compound; space group; functional; first plasmon energy E_p (best-conducting or mean polarisation) [eV]
Na2PdSn2; I41/amd; r2SCAN, for the best-conducting or the mean polarisation; 11.77